Computed values

According to DFT (r2SCAN), monoclinic AlNi4Fe (C2/m) has a magnetic moment per atom of 0.71 μ_B/atom.
According to DFT (PBEsol), monoclinic HgCd2Se2Te (Cm) has an E_f of -0.39 eV atom⁻¹.
According to DFT-LDA, the (100) surface of MgPb2SSe2 (Imm2) (10.2 Å film) (remark: doubtful: the gap is so narrow that the bands may be crossed or inverted) has a calculated bandgap of 0.06 eV.
At the hybrid DFT (HSE06) level, the (010) surface of Pb2SnS3 (Imm2) (8.8 Å film) shows a calculated E_g (direct) of 0.815 eV.
According to r2SCAN+SOC, the (0001) facet of trigonal SnPd2Se3 (P-3m1) (5.0 Å film) (remark: doubtful: it includes the strain energy of another functional's geometry) has an E_surf of 0.37 J/m2.
At the r2SCAN+D3(BJ)+SOC level, tetragonal Cu3AsSe4 (I-42m) shows an electronic density of states near the Fermi level (within about 0.4 eV) of 0.338 states/eV per atom.
According to DFT (PBEsol), the (100) facet of tetragonal Hg5Mn2 (P4/mbm) (4.9 Å film) has a vacuum work function of 4.28 eV.
At the hybrid DFT (HSE06) level, a Pt-on-Ga substitution in GaTa2C MAX phase (P63/mmc) (1 in 8) shows an electronic density of states near the Fermi level (within about 0.4 eV) of 0.288 states/eV per atom.
According to LAK, the (100) facet of tetragonal Rb4OBr2 (I4/mmm) (8.1 Å film) has an E_vac − E_CBM of 1.67 eV.
At the r2SCAN+rVV10 level, the (010) facet of orthorhombic NiSrF4 (Cmc21) (21.5 Å film) (remark: not the ground state) shows a magnetic moment per atom of 0.33 μ_B/atom.
At the EAM (force field) level, orthorhombic Ag5Cu3Pd (Imm2) shows a K_0 of 120 GPa.
According to hybrid DFT (HSE06), the (110) facet of orthorhombic Al4PtCa (Cmcm) (4.0 Å film) has a calculated bandgap of 0.00 eV.
According to mBEEF, a (110)-oriented slab of ScNaCs2H6 (about 9 Å thick, with I for the outermost H) has an electronic density of states near the Fermi level (within about 0.2 eV) of 0.344 states/eV per atom.
According to r2SCAN-L, tetragonal GaAu2BaSi (P4/nmm) (remark: doubtful: it includes the strain energy of another functional's geometry) has an E_f of -0.50 eV atom⁻¹.
At the DFT (r2SCAN) level, the (001) facet of orthorhombic ZnSr (Pnma) (15.5 Å film) shows an E_surf of 0.55 J/m2.
According to BEEF-vdW, the (010) surface of Bi3SbTe6 (P21/m) (8.6 Å film) has an E_vac − E_CBM of 4.21 eV.
At the DFT (r2SCAN) level, a neutral Mn vacancy in MgAg2MnO4 (P2/m) (32-atom cell) (remark: doubtful: the moment doesn't fit the electron count, so bands are partly filled on this k-mesh) shows a calculated largest energy gap near the Fermi level of 1.061 eV and a calculated HOMO-LUMO energy gap ΔE_HL of 0.000 eV.
According to DFT (r2SCAN), a P-on-O substitution in ilmenite-type NbLiO3 (1 in 24) has a unit-cell edge length a of 5.268 angstrom, a c-axis lattice parameter of 15.10 angstrom, a ⟨d_NN⟩ (dopant site, 4-fold coordination) of 2.583 angstrom and a relative change in volume per atom of 6.941 %.
According to DFT (PBEsol), the (11-20) facet of hexagonal CeBaN2 (P63/mmc) (9.1 Å film) has a VBM depth below vacuum of 1.83 eV.
At the HISS level, orthorhombic Ni4Rh2WNb (Cmmm) shows a calculated bandgap of 0.00 eV.
According to hybrid DFT (HSE06), a neutral Se antisite on the Sn site in a sheet of SnMnSe4 (36-atom cell) has an electronic density of states near the Fermi level (within about 0.4 eV) of 0.089 states/eV per atom, a spin polarisation in the vicinity of the Fermi level of 25.72 %, a total spin moment m_s of the cell of 17.97 Bohr magnetons and a largest atomic spin magnetic moment of 3.544 Bohr magnetons.
At the HISS level, the (100) facet of tetragonal MnCu2SiS4 (I-42m) (7.9 Å film) shows a magnetic moment per atom of 0.62 μ_B/atom.
At the DFT (PBEsol) level, a neutral Pt-on-La antisite in La2Pt4ZnGa3 (P-4m2) (30-atom cell, from the pure elements) shows a formation energy E_f of 3.33 eV.
At the vdW-DF-C09 level, the (100) facet of monoclinic Pb4MgSe5 (C2/m) (18.3 Å film) shows an E_vac − E_CBM of 3.50 eV.
At the DFT (PBEsol) level, orthorhombic CdBa2As2 (Ibam) shows an E_f of -0.90 eV atom⁻¹.
According to hybrid DFT (HSE06), a neutral Ag self-interstitial in tetragonal Ag8Pd (I4/mmm) (27-atom cell, Pd-rich) (remark: doubtful: it includes the strain energy of another functional's geometry) has a formation energy E_f of 5.13 eV.
According to DFT (PBEsol), an O-on-F substitution (next to 1 Co and 2 Mg) in orthorhombic CoMgF4 (Cmmm) (under +1% of biaxial strain in the (001) plane ({001} on the underlying tetragonal axes), 6.25% O) has a total spin moment m_s of the cell of 13 Bohr magnetons.
At the revTPSS level, tetragonal In2ZrSc9 (P4/mmm) (remark: doubtful: it includes the strain energy of another functional's geometry) shows an E_f of -0.20 eV atom⁻¹.
According to DFT (r2SCAN), the (010) facet of monoclinic SnPbSTe (P21/m) (4.3 Å film) has an E_surf of 0.16 J/m2.
According to rSCAN, orthorhombic ordered In0.5Al0.5P0.25Sb0.75 (Cmm2) has a hole conductivity effective mass (directional harmonic mean) of 0.145 m_e.
At the DFT (r2SCAN) level, Co substituting for Ni in MgNi2O4 (Cmcm) (1 in 12) shows a unit-cell edge length a of 2.860 angstrom, a lattice parameter b of 9.297 angstrom, a c-axis lattice parameter of 9.289 angstrom, a ⟨d_NN⟩ (dopant site, 6-fold coordination) of 1.898 angstrom and a relative change in volume per atom of 0.126 %.
According to DFT (PBEsol), a neutral Rb vacancy (12-fold site) in tetragonal NaRb5O2Te (P4/mmm) (36-atom cell) has a largest atomic spin magnetic moment of 0.244 Bohr magnetons.